InGa2BAs4 [Pm] | DFT-LDA (remark: doubtful: it includes the strain energy of another functional's geometry) | energy of formation -0.03 eV per atom